Computed values

wurtzite cadmium selenide, O-on-Se substitution (O(Se)); HSE06; only stable charge state 0.00 e
gaseous SnOF2⁻, doublet, anion of: difluorooxotin; ωB97X-D3(BJ); charge on the Sn atom from Hirshfeld population analysis (HPA) 0.30 e; charge on the O atom from Hirshfeld population analysis (HPA) -0.52 e; charge on each fluorine atom by Hirshfeld partitioning -0.39 e; net Hirshfeld spin population at the Sn site 0.36; net Hirshfeld spin population at the O site 0.55; Hirshfeld spin on each F 0.04
clean (111) facet of Cu2O, ordered monolayer of the carboxylic acid C13H23F3O2 (R-COOH → RCOO* + H*, R = 12,12,12-trifluorododecyl, H* on a surface anion), 2.15 molecules per nm², 2 per cell; optB88-vdW on rev-vdW-DF2 geometries (remark: this kind of calculation missed its lab check; such changes were mostly too negative; a non-stoichiometric surface may be more stable; protons moved, so the layer isn't quite the equation's product; includes a rearrangement of the surface); WF shift vs. uncoated substrate (flat-band vacuum-level step) -0.55 eV
SiH3Cl* dissociation to SiH3* + Cl* on Si-terminated RhSi(011), a MnP-type structure indexed with b < a < c; rev-vdW-DF2 (remark: this method missed its lab check; the saddle is mainly another motion than the bond's breaking); E_TS − E_IS, with the adsorbed reactant as initial state 0.00 eV; transition-state energy referenced to the vapor-phase reactant -0.61 eV
gas-phase ion-pair formation e⁻ + LaMe3 → LaMe2⁺ + CH3⁻ + e⁻; ωB97M-V//ωB97X-D3(BJ) (remark: not checked against measurements); thermochemical threshold at 0 K 7.87 eV
the reaction MoCp2* + O* → Mo(cyclo[CCHCHCHCH])(Cp)* + OH* on Mo(321); harmonic transition-state theory on r2SCAN+rVV10//rev-vdW-DF2 (remark: the same calculation in rev-vdW-DF2 missed its lab check on barriers; the barrier may be far too high, as the path may not begin at the reactant's lowest pose); log10 of the forward rate constant in s⁻¹ at 200 °C, per site at unit coverages -3.6; log10 of the forward rate constant in s⁻¹ at 300 °C, per site at unit coverages -0.8; log10 of the forward rate constant in s⁻¹ at 400 °C, per site at unit coverages 1.2; log10 of the reverse rate coefficient in s⁻¹ per surface site at 300 °C, for unit coverages of the reacting species 1.6
an O vacancy near the interface of amorphous La2O3 on amorphous SiO2, 0.5 Å into the amorphous La2O3 from interface 1, total charge 0, reaction: the O vacancy + H2 → 2 H on its cations; HSE06 (remark: one path at one site in one model; not checked against measurements); energy of the initial state with respect to the neutral site plus free H2 0.48 eV; energy of the transition state with respect to the neutral site plus free H2 0.66 eV; FS energy referenced to the separated reactants, neutral site and gas-phase H2 -0.36 eV
β-Si3N4(0001) with 6.0 OH/nm² and 6.0 NH/nm², reaction O-H* + RuO4 → O-RuO3(OH)*, 1.50 nm² cell, gas at 10 Pa; transition-state theory on optB88-vdW//r2SCAN+rVV10 (remark: r2SCAN+rVV10 missed its lab check on sticking probabilities; the slab has a lower form); Arrhenius activation energy E_a with the adsorbed state as initial state, T = 250 °C 1.10 eV; log10 of the first-order rate constant for reaction of the adsorbed species, in s⁻¹, at 250 °C 1.7; log10(k_−1/s⁻¹) for the reverse step at 250 °C 11.5; log10(forward TOF / s⁻¹) at 250 °C, without the back reaction -6.0
monoclinic Hf0.5Zr0.5O2 (P21/c), clamped to the polar phase's (001) plane at 0% biaxial strain, in its own lowest orientation, one quasi-random Hf16Zr16O64 cell; r2SCAN+rVV10; theoretical density 8.055 g/cm3; effective polar optical phonon frequency 349 cm^-1
InGaZnO4 (amorphous), O atom (of a hydroxyl; neighbours Ga at 1.92 Å (which has 4 O), In at 2.22 Å (6 O); H at 0.975 Å; 0.97 Å from the defect) at interstitial H (charge -1; as a hydroxyl; nearest metals Ga at 2.4 Å, Zn at 2.7 Å, In at 2.7 Å, Ga at 2.9 Å and Ga at 3.0 Å); LAK on r2SCAN geometries (remark: such values missed their lab check; a learned potential made the glass; metals trap two of the electrons, and in HSE06 such forms are almost never as stable as charge +1; includes a lasting rearrangement of the glass; the sign means little, as η is near 1); oxygen-17 quadrupolar coupling C_Q -5.97 MHz; asymmetry parameter η of the electric field gradient tensor 0.77
diamond cubic Si (Fd-3m), interstitial H, charge +1, atom: Si with 1 H at 1.59 Å and 3 Si at 2.34 Å, 1.6 Å from the defect; r2SCAN ΔSCF (remark: such values missed their lab check; one k-point can split like atoms by about 0.3 eV; the frozen core may make Si's shifts 10 to 20% too large); initial-state contribution to the Si 2p core-level shift relative to the perfect crystal 1.02 eV
a shorted capacitor of polar (Pca21) Hf0.5Zr0.5O2 (001) between Ti-ended TiN(111) electrodes, 8 cation planes thick, ordered alloy, rock-salt TiN strained to fit the film, abrupt single-domain model, polarization counted from cubic fluorite, with 1/2 O removed for each outermost cation at its top interface, polarized away from the top interface; PBEsol on r2SCAN+rVV10 geometries (remark: not checked against measurements; the film became distorted at an interface); out-of-plane electric field in the film (negative when opposite to the polarization) -2.5 MV/cm
rhombohedral PZT 50/50 (R3m, no. 160), vanadium-on-Zr substitution, with the pure elements as reservoirs; HSE06 (remark: a hybrid suits this metal reservoir poorly; not checked against measurements); formation energy for E_F in the middle of the band gap 2.69 eV; favored charge state for the Fermi level at the gap center 0.00 e; E_f(q = +1, E_F = E_VBM) 0.90 eV; E_f(q = 0, E_F = E_VBM) 2.69 eV; E_f(q = -1, E_F = E_VBM) 4.98 eV; E_f(q = -2, E_F = E_VBM) 7.97 eV
borophosphosilicate glass (Si28B6P4O75, B:P:Si = 3:2:14), reaction B-O + H2O → B-OH + H-O of one molecule with one B-O bond, at one 1.37 Å bond picked as typical, with the attacked B bonded to 3 O, and the leaving O to 1 B and 1 Si at an angle of 138° to the bond; PBE0-D3(BJ) on r2SCAN+rVV10 geometries (remark: barely checked against measurements; the glass is a bond-switching model; probably about 0.2 eV too low, to judge by coupled cluster on molecules); energy of the transition state with respect to the separated reactants (free molecule and glass) 0.86 eV; barrier to reaction from the molecule's energetically most favourable state beside the bond 1.30 eV
bare Ni(111) following hydrogen adsorption, 14.4 × 10¹⁴ cm⁻² H added, reaction 1/2 H2(g) → H(surface), 0.62 nm² cell; r2SCAN+rVV10 (remark: this method missed its lab check); mean ΔE_rxn from zero up to this coverage -0.56 eV; mean energy of reaction for raising the coverage from 9.6 per nm² to this value -0.51 eV
freestanding MoSe2 monolayer with adsorbed HCl, coverage 0.66 per nm², intact; r2SCAN+rVV10; surface deformation energy 0.00 eV; deformation energy of the adsorbate 0.00 eV; interaction energy of the deformed adsorbate and surface -0.17 eV; change in nonlocal dispersion energy on adsorption -0.09 eV; change in zero-point energy upon adsorption 0.02 eV; highest harmonic vibrational frequency of the adsorbate 2795 cm^-1